First-principles data

Within r2SCANh, Cu1 S7 Si1 Y3 [#173] is found to have a calculated bandgap energy of 2.69 eV.
Within r2SCAN meta-GGA, Bi1 Cu5 Y12 [#71] is found to have a highest magnetic moment on any atom of 0.03 Bohr magnetons, a magnetic polarization J of 0.02 T and an unsigned degree of spin polarisation at E_F of 2 %.